Simulation summary

compound  theory  remark  AF thermal conductivity at 100 K [W/mK]  AF thermal conductivity at 150 K [W/mK]  AF thermal conductivity at 200 K [W/mK]  AF thermal conductivity at 250 K [W/mK]  AF thermal conductivity at 400 K [W/mK]  AF thermal conductivity at 500 K [W/mK]
amorphous ZrO₂-Ta₂O₅-Al₂O₃-SiO₂ (19 mol% Ta₂O₅, 11.8 mol% Al₂O₃ and 6.5 mol% SiO₂, balance ZrO₂)  r2SCAN+rVV10  a learned potential made the glass; this method failed its lab check; its conductivities tend to be low  0.408  0.577  0.702  0.793  0.943  0.992
amorphous As₂₉Se₁₅Te₅₆  r2SCAN+rVV10  a learned potential made the glass; this method failed its lab check; its conductivities tend to be low  0.125  0.129  0.131  0.131  0.132  0.132